First-principles data

Calculations on Zr3PSe3 in #11 with DFT (r2SCAN) yield a density of 5.76 g/cm3, an energy above the convex hull of competing phases of 37 meV per atom, a crystal binding energy relative to isolated atoms of 5.60 eV atom⁻¹ and a total DOS at the Fermi energy of 0.36 per eV per atom.
Calculations on CaBa2SeO6 in #225 with DFT (r2SCAN) yield a density of 5.89 g/cm3 and a crystal binding energy relative to isolated atoms of 4.95 eV atom⁻¹.
With HSEsol, we obtain for SnPb11Cs12Br24Cl12 in #12 a density of 4.86 g/cm3 and an energy above the convex hull of competing phases of 8 meV per atom.
With DFT (r2SCAN), we obtain for CaLiSb in #62 a density of 3.80 g/cm3, an energy above the convex hull of competing phases of -85 meV per atom and a crystal binding energy relative to isolated atoms of 3.18 eV atom⁻¹.
Calculations on Bi7LuSb8O32 in #5 with DFT (r2SCAN) yield a density of 8.31 g/cm3, an energy above the convex hull of competing phases of 18 meV per atom and a crystal binding energy relative to isolated atoms of 4.34 eV atom⁻¹.
Calculations on Zr2B in #166 with DFT (r2SCAN) yield a density of 6.28 g/cm3, an energy above the convex hull of competing phases of 32 meV per atom, a crystal binding energy relative to isolated atoms of 6.36 eV atom⁻¹ and a total DOS at the Fermi energy of 0.53 per eV per atom.
With optB86b-vdW, we obtain for TaZrS4 in #10 a density of 5.38 g/cm3, an energy above the convex hull of competing phases of 35 meV per atom and a total DOS at the Fermi energy of 0.36 per eV per atom.
With DFT (r2SCAN), we obtain for Zn7Mg40GeN32 in #44 a density of 3.31 g/cm3, an energy above the convex hull of competing phases of 141 meV per atom and a crystal binding energy relative to isolated atoms of 3.62 eV atom⁻¹.
Calculations on GeS2F12 in #58 with r2SCAN+rVV10 yield a density of 2.91 g/cm3, an energy above the convex hull of competing phases of -17 meV per atom and a crystal binding energy relative to isolated atoms of 3.49 eV atom⁻¹.
With DFT (r2SCAN), we obtain for AlIn3Sc4 in #229 a density of 5.30 g/cm3, an energy above the convex hull of competing phases of 57 meV per atom, a crystal binding energy relative to isolated atoms of 3.84 eV atom⁻¹ and a total DOS at the Fermi energy of 0.33 per eV per atom.
With DFT (r2SCAN), we obtain for Hf2Al in I4/mcm a density of 10.50 g/cm3, an energy above the convex hull of competing phases of 37 meV per atom, a crystal binding energy relative to isolated atoms of 5.75 eV atom⁻¹ and a total DOS at the Fermi energy of 0.87 per eV per atom. When Hf2Al (I4/mcm) is measured, the density is 10.283 g/cm³ (X-ray).
Calculations on AgPdMg2 in #123 with DFT (r2SCAN) yield a density of 6.48 g/cm3, an energy above the convex hull of competing phases of 0 meV per atom, a crystal binding energy relative to isolated atoms of 3.07 eV atom⁻¹ and a total DOS at the Fermi energy of 0.32 per eV per atom.
With DFT (r2SCAN), we obtain for LiCd2InS4 in Pmn21 a density of 4.08 g/cm3, an energy above the convex hull of competing phases of -1 meV per atom and a crystal binding energy relative to isolated atoms of 3.21 eV atom⁻¹.
Calculations on Pt4Pd in #87 with DFT (r2SCAN) yield a density of 19.38 g/cm3, an energy above the convex hull of competing phases of 3 meV per atom, a crystal binding energy relative to isolated atoms of 5.36 eV atom⁻¹ and a total DOS at the Fermi energy of 1.70 per eV per atom.
Calculations on Zn2GeO4 in #62 with DFT (r2SCAN) yield a density of 4.84 g/cm3, an energy above the convex hull of competing phases of 35 meV per atom and a crystal binding energy relative to isolated atoms of 4.32 eV atom⁻¹. Measurements on Zn2GeO4 (R-3) find a density of 4.823 g/cm³.
Calculations on Bi2CaTe4 in #166 with r2SCAN+rVV10 yield a density of 6.67 g/cm3, an energy above the convex hull of competing phases of 23 meV per atom and a crystal binding energy relative to isolated atoms of 3.19 eV atom⁻¹.